Computed values

r2SCAN+D3 predicts that amorphous As42S58 (at.%) (remark: a learned potential made the glass) has a formation energy per atom (ΔE_f) of -0.0620 eV/atom.
r2SCAN+D3 gives amorphous Ge31.5As24Se44.5 (at.%) (remark: a learned potential made the glass) a formation energy per atom (ΔE_f) of -0.0746 eV/atom.
r2SCAN+D3 predicts that amorphous Ge35As24S41 (at.%) (remark: a learned potential made the glass) has a formation energy per atom (ΔE_f) of -0.111 eV/atom.
r2SCAN predicts that amorphous (Al2O3)0.254(SiO2)0.42(MgO)0.326 (remark: a learned potential made the glass) has a formation energy per atom (ΔE_f) of -2.997 eV/atom.
r2SCAN predicts that amorphous (Y2O3)0.267(SiO2)0.519(Al2O3)0.215 (remark: a learned potential made the glass) has a formation energy per atom (ΔE_f) of -3.305 eV/atom.
r2SCAN gives amorphous (Ta2O5)0.45(Al2O3)0.35(La2O3)0.2 (remark: a learned potential made the glass) a formation energy per atom (ΔE_f) of -3.188 eV/atom.
r2SCAN+D3 predicts that amorphous Ga15As45S40 (at.%) (remark: a learned potential made the glass) has a formation energy per atom (ΔE_f) of -0.209 eV/atom.
r2SCAN predicts that amorphous Si0.41La0.3Al0.29O1.24N0.31 (remark: a learned potential made the glass) has a formation energy per atom (ΔE_f) of -2.834 eV/atom.
r2SCAN+D3 predicts that amorphous Ge11.5As24Se23.2S41.3 (at.%) (remark: a learned potential made the glass) has a formation energy per atom (ΔE_f) of -0.121 eV/atom.
r2SCAN+D3 predicts that amorphous Ga15Si20S65 (at.%) (remark: a learned potential made the glass) has a formation energy per atom (ΔE_f) of -0.621 eV/atom.
r2SCAN+D3 gives amorphous Ge22Sb19S59 (at.%) (remark: a learned potential made the glass) a formation energy per atom (ΔE_f) of -0.234 eV/atom.
r2SCAN gives amorphous Si0.35Mg0.34Al0.25Ti0.06O0.767N0.512 (remark: a learned potential made the glass) a formation energy per atom (ΔE_f) of -2.202 eV/atom.
r2SCAN+D3 gives amorphous Ge36As19Te6.3Se38.7 (at.%) (remark: a learned potential made the glass) a formation energy per atom (ΔE_f) of -0.0599 eV/atom.
r2SCAN+D3 gives amorphous Ga7Ge34As11S48 (at.%) (remark: a learned potential made the glass) a formation energy per atom (ΔE_f) of -0.238 eV/atom.
r2SCAN+D3 predicts that amorphous As24Sb22Ga11.5S42.5 (remark: a learned potential made the glass) has a formation energy per atom (ΔE_f) of -0.232 eV/atom.
r2SCAN predicts that amorphous (SiO2)0.63(Y2O3)0.185(Al2O3)0.113(Ta2O5)0.072 (remark: a learned potential made the glass) has a formation energy per atom (ΔE_f) of -3.183 eV/atom.